DFT results

We ran r2SCAN+rVV10 shifted to the HSE06 gap on ZnIn3AsTe4 (space group P1, no. 1) and found that its refractive index at 589 nm (nearly perpendicular to the ab plane) is 3.55, its refractive index at 589 nm (at 11° from a) is 3.59 and its refractive index at 589 nm (at 15° from b) is 3.63.
We ran r2SCAN+rVV10 on BaMn2Se3 (space group Cmcm) and found that its mean electron effective mass is 0.82 electron masses.